DFT results

* gaseous InBr3(NCMe), name: (acetonitrile)tribromoindium: ωB97M-V//ωB97X-D3(BJ) Br 4p AO contribution to the ionized MO (vertical ionization) 99 %, RMS radius of the orbital vacated by vertical ionization 1.9 angstrom